## monoclinic HfO2 [P21/c], Hf-site Na (NaHf), net spin 3 μB at charge +2 and 2 μB at charge +1
DD-r2SCAN results
remark: the spin is unsure; the same atoms are lower as another defect; the host also self-traps holes; from an extrapolated curve; such barriers missed their lab check, and real ones can be far lower
classical hole capture barrier at charge +1 from the configuration coordinate diagram: 0.03 eV
hole capture barrier from Marcus theory (initial charge state +1): 0.04 eV